DFT results

Al adatom on Al-terminated θ-CuAl2(211), unreconstructed surface, lowest-energy termination by r2SCAN (remark: this method missed its lab check on pure metals' adatoms; this ideal face wouldn't be stable in equilibrium) => Em (∥ [-111]) 0.78 eV, migration energy Em for motion across [-111] 1.00 eV
clean Ru(0001) slab versus a β-Si3N4(0001) slab with mixed termination (6.0 OH + 6.0 NH per nm²), initial uptake of (1,3-cyclohexadiene)(p-cymene)ruthenium with no inhibitor, precursor pressure at the surface 10 Pa by transition-state theory on r2SCAN+rVV10 (no better than guessing on published processes) (remark: this method missed its lab check on sticking probabilities; first steps on ideal surfaces, not a film's selectivity; the limits are for a further step that takes 1 s or no time; the slab has a lower form; this approach missed its lab check on selectivity; uptake on Ru(0001) may be too high; uptake on hydroxylated Si3N4 may be too low) => lower bound on log₁₀(r_Ru(0001)/r_Si3N4) for hydroxylated Si3N4 at 150 °C 14.7, lower bound on log₁₀(r_Ru(0001)/r_Si3N4) for hydroxylated Si3N4 at 250 °C 12.9, lower bound on log₁₀(r_Ru(0001)/r_Si3N4) for hydroxylated Si3N4 at 350 °C 11.7, upper limit of the base-10 logarithm of the rate of uptake on Ru(0001) relative to that on hydroxylated Si3N4 at 150 °C 17.1, upper limit of the base-10 logarithm of the rate of uptake on Ru(0001) relative to that on hydroxylated Si3N4 at 250 °C 17.7, upper limit of the base-10 logarithm of the rate of uptake on Ru(0001) relative to that on hydroxylated Si3N4 at 350 °C 18.1
HfSiO4 (hafnium silicate) (I4_1/amd, #141), O vacancy defect adjacent to a H interstitial, charge -3, C1 symmetry, local vibrational mode: the highest of 2, mainly a stretch of Hf-H by RPBE at r2SCAN's lattice => harmonic wavenumber 1644 cm⁻¹
amorphous In-Zn oxide (In:Zn = 1:1), O atom (bonded to 3 In; to 2 In and 2 Zn without the defect; 2.15 Å from the defect) at an O vacancy (charge +2; the missing O was bonded to 2 In and 1 Zn; nearest metals In at 2.0 Å, In at 2.1 Å, Zn at 2.8 Å, Zn at 3.3 Å and Zn at 3.5 Å) by r2SCAN (remark: such values missed their lab check; a learned potential made the glass) => ¹⁷O NMR quadrupolar coupling parameter C_Q 6.15 MHz, asymmetry ηQ of the quadrupole coupling tensor 0.38
a-InGaZnO4 model prepared by cooling at 270 K/ps, O atom (bonded to 1 In and 2 Ga; 3.56 Å from the defect) at interstitial H (charge -1; as H on metal; nearest metals In at 1.8 Å, In at 2.8 Å, Zn at 3.1 Å, Ga at 3.1 Å and Zn at 3.3 Å) by r2SCAN (remark: not checked against measurements; a learned potential made the glass; usually not the lowest form at this charge; without the cell's charged background, about 0.2 eV higher per unit of positive charge; with the core hole its sign may differ) => O 1s BE shift (initial state only) vs. mean O BE of the defect-free film -0.05 eV, change in the atom's initial-state O 1s binding energy on introducing the defect -0.02 eV
otherwise hydrogen-covered silicon (001)-(2×1) surface with SB steps in the rebonded configuration, reaction Si2H6(g) → SiH3* + SiH3* (dissociative adsorption; SiH3 goes to the Si atom and SiH3 to the Ge atom) at two neighbouring rebonded atoms at a step's foot (bare Si and bare Ge), cell cross-section 4.73 nm² parallel to the surface by rev-vdW-DF2//r2SCAN+rVV10 (remark: not checked against measurements) => precursor-state adsorption energy before reaction (negative = bound) -0.72 eV, reaction energy with the separated reactants as the zero of energy, to the product -2.46 eV
an O vacancy in amorphous Ga-Zn oxide (Ga:Zn = 1:2), 156-atom sample no. 5 by HSE06 + transition-state theory with r2SCAN prefactors (remark: a learned potential made the glass; not checked against measurements) => log₁₀(D / cm² s⁻¹) in charge state +2 at 100 °C -21.5, log₁₀(D / cm² s⁻¹) in charge state +2 at 200 °C -16.8, log₁₀(D / cm² s⁻¹) in charge state +2 at 300 °C -13.8, log₁₀(D / cm² s⁻¹) in charge state +2 at 400 °C -11.7
amorphous In-Ga-Zn-O (In:Ga:Zn = 5:1:3), In atom (bonded to 5 O; 3.15 Å from the defect) at interstitial H (charge -1; as H on metal; nearest metals Zn at 1.7 Å, In at 1.7 Å, Zn at 2.5 Å, In at 3.1 Å and In at 3.3 Å) by r2SCAN (remark: not checked against measurements; a learned potential made the glass; usually not the lowest form at this charge; without the cell's charged background, about 0.2 eV higher per unit of positive charge; with the core hole its sign may differ) => In 1s BE shift (initial state only) vs. mean In BE of the defect-free film -0.24 eV, change in the atom's initial-state In 1s binding energy on introducing the defect 0.03 eV